DFT results

[harmonic transition-state theory on r2SCAN+rVV10//rev-vdW-DF2] reaction Rh(acac)(cod)* → Rh(cod)* + acac* on Rh(111) precovered with 2.5 CH3 per nm², 1.57 nm² cell, acac: acetylacetonate, cod: 1,5-cyclooctadiene (remark: the same calculation in rev-vdW-DF2 missed its lab check on clean surfaces' barriers; the layer rearranges into a higher form than its reference, and a lower one may exist; the search may have missed a lower arrangement of the layer; any barrier to entering the layer is left out; DFT didn't follow the whole path; the slab's lower magnetic state isn't used; may be too fast, as any rise to the separated fragments isn't counted): log10 of the unblocked reaction probability per gas-surface encounter at 300 °C (no blocking by the layer) = 0.0
[harmonic transition-state theory on r2SCAN+rVV10//rev-vdW-DF2] SiH3Cl* dissociation to SiH3* and Cl* on CH3CH(CH3)O-precovered (4.4 nm⁻²), Si-terminated C54-TiSi2(111), simulation cell of 1.36 nm² in the surface plane (remark: the same calculation in rev-vdW-DF2 missed its lab check on clean surfaces' barriers; the layer has a lower arrangement that the search missed; the saddle has no imaginary mode on a rigid slab; the surface itself rearranges; counts from the reactant's rearranged layer; the top may be too high, as its layer is in a higher form than the reactant's; the search may have missed a lower arrangement of the layer; further bonds break past the saddle): log10 of the unblocked reaction probability per gas-surface encounter at 300 °C (no blocking by the layer) = -10.6
[harmonic transition-state theory on RPBE//rev-vdW-DF2] transfer of one iodine atom from AlI3* to the surface, leaving AlI2*, on Cl-modified Al3Sc(111) (Al/Sc-terminated, 8.6 preadsorbed Cl/nm²), simulation cell of 1.16 nm² in the surface plane (remark: the saddle has no imaginary mode on a rigid slab; any barrier to entering the layer is left out; may be too fast, as any rise to the separated fragments isn't counted): log10 of the unblocked reaction probability per gas-surface encounter at 300 °C (no blocking by the layer) = -23.9
[harmonic transition-state theory on rev-vdW-DF2] MoI3–I bond-breaking step MoI4* → MoI3* + I* on Si-terminated Mo3Si(110) with 7.4 CH3 nm⁻² preadsorbed, simulation cell of 1.35 nm² in the surface plane (remark: this method missed its lab check on clean surfaces' barriers; the layer has a lower arrangement that the search missed; the layer rearranges into a higher form than its reference, and a lower one may exist; any barrier to entering the layer is left out; only an estimate, as no saddle converged; may be too fast, as any rise to the separated fragments isn't counted): log10 of the unblocked reaction probability per gas-surface encounter at 300 °C (no blocking by the layer) = -7.1
[harmonic transition-state theory on optB88-vdW//rev-vdW-DF2] dissociation of adsorbed CH3CH(CH3)OH into CH3CH(CH3)O* and H* on Ru(0001) bearing 1.3 2,3-dimethyl-1,3-butadiene per nm², 1.59 nm² cell, dmbd: 2,3-dimethylbutadiene (remark: the same calculation in rev-vdW-DF2 missed its lab check on clean surfaces' barriers; any barrier to entering the layer is left out; may be too fast, as any rise to the separated fragments isn't counted): log10 of the unblocked reaction probability per gas-surface encounter at 300 °C (no blocking by the layer) = 0.0
[harmonic transition-state theory on optB88-vdW//rev-vdW-DF2] *SiH3Cl → *SiH2Cl + *H on the Si/Ti-terminated Ti5Si3(0001) facet (remark: the same calculation in rev-vdW-DF2 missed its lab check on barriers; the saddle has no imaginary mode on a rigid slab; the program warned about an electronic state; the barrier may be too low, as DFT didn't follow the whole path; it probably has a faster way to split): log₁₀ of the surface reaction probability per collision from the gas phase at 300 °C = 0.0
[harmonic transition-state theory on r2SCAN+rVV10//rev-vdW-DF2] reaction Ti(N(CH3)2)2Cl2* → Ti(N(CH3)2)Cl2* + N(CH3)2* on Al-terminated Al3Ti(110) precovered with 2.9 N(CH3)2 per nm², simulation cell of 1.4 nm² in the surface plane (remark: the same calculation in rev-vdW-DF2 missed its lab check on clean surfaces' barriers; may include the slab's own magnetism; the layer rearranges into a higher form than its reference, and a lower one may exist; may be too fast, as any rise to the separated fragments isn't counted): log10 of the unblocked reaction probability per gas-surface encounter at 300 °C (no blocking by the layer) = -12.4
[harmonic transition-state theory on RPBE//rev-vdW-DF2] the reaction SiH3N(CH3)2* → N(CH3)2* + SiH3* on Si-terminated PtSi(011) (axes b < a < c) precovered with 3.8 CH3 per nm², 1.58 nm² cell (remark: any barrier to entering the layer is left out; may be too fast, as any rise to the separated fragments isn't counted): log10 of the unblocked reaction probability per gas-surface encounter at 300 °C (no blocking by the layer) = -13.5